Calculations on HfZrTi2Si4 (Pmmm) (at 3 GPa) with LDA yield a density of states within about 0.2 eV of the Fermi energy of 0.509 states/eV per atom. Calculations on Sn<sub>2</sub>Ag<sub>3</sub>Co<sub>3</sub> (No. 160) with RPBE yield a density of states within about 0.2 eV of the Fermi energy of 0.739 states/eV per atom, a near-E<sub>F</sub> spin polarization of -47.51 % and a largest local magnetic moment (spin contribution) of 1.620 μ_B.